First-principles data

Q: What does optB88-vdW on rev-vdW-DF2 geometries give for an ordered monolayer of the silanetriol C6H7F9O3Si (O-H* + R-Si(OH)3 → O-Si(OH)2R* + H2O, R = 1H,1H,2H,2H-perfluorohexyl) on surface-hydroxylated alpha-Al₂O₃(0001) with bridged OH groups at an areal density of 15.3 nm⁻² (molecular coverage 3.41 nm⁻², 2 per periodic cell) (remark: this kind of calculation missed its lab check; such changes were mostly too negative; the silanes aren't cross-linked)?
A: The work function change upon coating (vacuum level shift, no band bending) is 1.30 eV.

Task: estimate the rev-vdW-DF2 result for an ordered monolayer of the carboxylic acid C7HF5O2 (R-COOH → RCOO* + H*, R = pentafluorophenyl, H* on a surface anion) on uncoated wurtzite-phase ZnO (101̄0) (molecular coverage 2.39 nm⁻², 2 per periodic cell) (remark: this kind of calculation missed its lab check; such changes were mostly too negative).
Answer: work function change upon coating (vacuum level shift, no band bending) -0.12 eV

Q: What does rev-vdW-DF2 give for an ordered monolayer of the sulfonic acid C8H18O3S (R-SO3H → RSO3* + H*, R = octyl, H* on a surface anion) on unfunctionalized MgO(100) (molecular coverage 4.55 nm⁻², 2 per periodic cell) (remark: this kind of calculation missed its lab check; such changes were mostly too negative)?
A: The work function change upon coating (vacuum level shift, no band bending) is 1.30 eV.

Task: estimate the rev-vdW-DF2 result for an ordered monolayer of the alcohol C10H5F17O (R-OH → RO* + H*, R = 1H,1H,2H,2H-perfluorodecyl, H* on a surface anion) on bare monoclinic ZrO2(-111) (2.25 molecules per nm², 1 per cell) (remark: this kind of calculation missed its lab check; such changes were mostly too negative).
Answer: work function change upon coating (vacuum level shift, no band bending) -1.01 eV

Task: estimate the rev-vdW-DF2 result for an ordered monolayer of the phosphonic acid C4H11O3P (R-PO(OH)2 → RPO3H* + ½ H2, R = butyl) on clean Ti(0001) single-crystal surface (molecular coverage 3.37 nm⁻², 1 per periodic cell) (remark: this kind of calculation missed its lab check; r2SCAN+rVV10's magnetism here may be an artefact; such changes were mostly too negative; a packing that reacted further is lower, so the layer may not last; without spin, though the layer may be magnetic).
Answer: work function difference (coated minus uncoated) -1.89 eV

Q: What does r2SCAN+rVV10 on rev-vdW-DF2 geometries give for an ordered monolayer of the carboxylic acid C19H38O2 (R-COOH → RCOO* + H*, R = octadecyl, H* on a surface anion) on bare hexagonal La₂O₃(0001) (molecular coverage 4.99 nm⁻², 2 per periodic cell) (remark: this kind of calculation missed its lab check; such changes were mostly too negative; includes a rearrangement of the surface)?
A: The work function change upon coating (vacuum level shift, no band bending) is -0.30 eV.

Q: What does BEEF-vdW on rev-vdW-DF2 geometries give for an ordered monolayer of C6H6O (R-OH → RO* + ½ H2, R = phenyl) on bare Ru(0001) (4.54 molecules per nm², 2 per cell) (remark: this kind of calculation missed its lab check; such changes were mostly too negative)?
A: The work function difference (coated minus uncoated) is -1.14 eV.

Task: estimate the optB88-vdW on rev-vdW-DF2 geometries result for an ordered monolayer of the aminosilane C10H17NSi (O-H* + R-SiMe2(NMe2) → O-SiMe2R* + HNMe2, R = phenyl) on Si(111), with one OH on each top Si atom (molecular coverage 2.23 nm⁻², 2 per periodic cell) (remark: this kind of calculation missed its lab check; such changes were mostly too negative).
Answer: work function change upon coating (vacuum level shift, no band bending) -0.33 eV

Task: estimate the BEEF-vdW on rev-vdW-DF2 geometries result for an ordered monolayer of the sulfonic acid C18H38O3S (R-SO3H → RSO3* + H*, R = octadecyl, H* on a surface anion) on bare tetragonal SrTiO3(001), TiO2-ended (molecular coverage 3.3 nm⁻², 1 per periodic cell) (remark: this kind of calculation missed its lab check; such changes were mostly too negative).
Answer: work function change upon coating (vacuum level shift, no band bending) -1.07 eV

Q: What does optB88-vdW on rev-vdW-DF2 geometries give for an ordered monolayer of the carboxylic acid C8H8O2 (R-COOH → RCOO* + H*, R = benzyl, H* on a surface anion) on unfunctionalized GaN(101̄0) (molecular coverage 3.04 nm⁻², 1 per periodic cell) (remark: this kind of calculation missed its lab check; such changes were mostly too negative)?
A: The work function change upon coating (vacuum level shift, no band bending) is -1.17 eV.

Task: estimate the rev-vdW-DF2 result for an ordered monolayer of the carboxylic acid C9H18O2 (R-COOH → RCOO* + ½ H2, R = octyl) on bare WC(0001), ending in W (molecular coverage 4.55 nm⁻², 1 per periodic cell) (remark: this kind of calculation missed its lab check; such changes were mostly too negative; a carboxylate has bent over, and binds through its carbon too).
Answer: work function difference (coated minus uncoated) -0.61 eV

Q: What does r2SCAN+rVV10 on rev-vdW-DF2 geometries give for an ordered monolayer of the phosphonic acid C18H39O3P (R-PO(OH)2 → RPO3H* + ½ H2, R = octadecyl) on bare θ-TaN(0001), ending in Ta (3.84 molecules per nm², 2 per cell) (remark: this kind of calculation missed its lab check; such changes were mostly too negative; a head's P has sunk onto the metal, so it's no plain phosphonate; a packing that reacted further is lower, so the layer may not last; a proton has passed between the heads, so the equation gives their average form)?
A: The work function difference (coated minus uncoated) is -2.26 eV.

Task: estimate the r2SCAN+rVV10 on rev-vdW-DF2 geometries result for an ordered monolayer of the aminosilane C10H12F5NSi (O-H* + R-SiMe2(NMe2) → O-SiMe2R* + HNMe2, R = pentafluorophenyl) on hexagonal 4H-SiC(0001) with one OH per top-layer Si (molecular coverage 2.04 nm⁻², 1 per periodic cell) (remark: this kind of calculation missed its lab check; on the hexagonally stacked one of this polytype's two terraces; such changes were mostly too negative; the uncoated slab has two close forms, which differ in work function).
Answer: work function change upon coating (vacuum level shift, no band bending) 0.76 eV

Task: estimate the rev-vdW-DF2 result for an ordered monolayer of the alcohol C12H26O (R-OH → RO* + ½ H2, R = dodecyl) on clean Pt(111) single-crystal surface (molecular coverage 4.28 nm⁻², 2 per periodic cell) (remark: this kind of calculation missed its lab check; such changes were mostly too negative).
Answer: work function difference (coated minus uncoated) -1.06 eV

Q: What does optB88-vdW on rev-vdW-DF2 geometries give for an ordered monolayer of the alcohol C12H26O (R-OH → RO* + ½ H2, R = dodecyl) on clean Co(0001) single-crystal surface (molecular coverage 3.81 nm⁻², 1 per periodic cell) (remark: this kind of calculation missed its lab check; such changes were mostly too negative; noisy by about 0.05 eV)?
A: The work function difference (coated minus uncoated) is -1.80 eV.

Task: estimate the rev-vdW-DF2 result for an ordered monolayer of the phosphonic acid C6H6F9O3P (R-PO(OH)2 → RPO3H* + H*, R = 1H,1H,2H,2H-perfluorohexyl, H* on a surface anion) on HfO₂(001) (monoclinic, clean surface) (molecular coverage 3.79 nm⁻², 1 per periodic cell) (remark: this kind of calculation missed its lab check; such changes were mostly too negative; the surface may rebuild to a lower form).
Answer: work function change upon coating (vacuum level shift, no band bending) 0.12 eV

Q: What does r2SCAN+rVV10 on rev-vdW-DF2 geometries give for an ordered monolayer of the carboxylic acid C12H24O3 (R-COOH → RCOO* + ½ H2, R = 11-hydroxyundecyl) on bare Au(111) (5.49 molecules per nm², 2 per cell) (remark: this kind of calculation missed its lab check; such changes were mostly too negative; without the herringbone reconstruction)?
A: The work function difference (coated minus uncoated) is -0.96 eV.

Q: What does optB88-vdW on rev-vdW-DF2 geometries give for an ordered monolayer of the carboxylic acid C11H5F17O2 (R-COOH → RCOO* + ½ H2, R = 1H,1H,2H,2H-perfluorodecyl) on clean Cu(110) single-crystal surface (molecular coverage 3.72 nm⁻², 2 per periodic cell) (remark: this kind of calculation missed its lab check; such changes were mostly too negative; noisy by about 0.05 eV; a thicker slab binds a little more weakly)?
A: The work function difference (coated minus uncoated) is 1.42 eV.

Task: estimate the optB88-vdW on rev-vdW-DF2 geometries result for an ordered monolayer of the amine C6H7N (R-NH2 → RNH2*, R = phenyl) on unfunctionalized NiAl(110) (molecular coverage 4.33 nm⁻², 2 per periodic cell) (remark: this kind of calculation missed its lab check; such changes were mostly too negative; noisy by about 0.05 eV).
Answer: work function difference (coated minus uncoated) -2.12 eV

Q: What does rev-vdW-DF2 give for an ordered monolayer of the phosphonic acid C6H7O3P (R-PO(OH)2 → RPO3H* + ½ H2, R = phenyl) on clean Rh(111) single-crystal surface (molecular coverage 4.6 nm⁻², 2 per periodic cell) (remark: this kind of calculation missed its lab check; such changes were mostly too negative)?
A: The work function difference (coated minus uncoated) is -2.38 eV.

Q: What does rev-vdW-DF2 give for an ordered monolayer of the thiol C4H10S (R-SH → RS* + ½ H2, R = butyl) on clean Nb(110) single-crystal surface (molecular coverage 5.21 nm⁻², 2 per periodic cell) (remark: this kind of calculation missed its lab check; such changes were mostly too negative)?
A: The work function difference (coated minus uncoated) is -2.31 eV.

Q: What does optB88-vdW on rev-vdW-DF2 geometries give for an ordered monolayer of the carboxylic acid C5H10O2 (R-COOH → RCOO* + H*, R = butyl, H* on a surface anion) on unfunctionalized AlN(101̄0) (molecular coverage 3.24 nm⁻², 1 per periodic cell) (remark: this kind of calculation missed its lab check; such changes were mostly too negative)?
A: The work function change upon coating (vacuum level shift, no band bending) is -1.50 eV.

Q: What does optB88-vdW on rev-vdW-DF2 geometries give for an ordered monolayer of the carboxylic acid C12H24O3 (R-COOH → RCOO* + ½ H2, R = 11-hydroxyundecyl) on clean Ta(110) single-crystal surface (molecular coverage 5.21 nm⁻², 2 per periodic cell) (remark: this kind of calculation missed its lab check; such changes were mostly too negative; noisy by about 0.05 eV; a carboxylate has bent over, and binds through its carbon too)?
A: The work function difference (coated minus uncoated) is -0.67 eV.

Task: estimate the BEEF-vdW on rev-vdW-DF2 geometries result for an ordered monolayer of the phosphonic acid C12H27O3P (R-PO(OH)2 → RPO3H* + ½ H2, R = dodecyl) on clean Ni(111) single-crystal surface (molecular coverage 3.85 nm⁻², 1 per periodic cell) (remark: this kind of calculation missed its lab check; such changes were mostly too negative).
Answer: work function difference (coated minus uncoated) -0.98 eV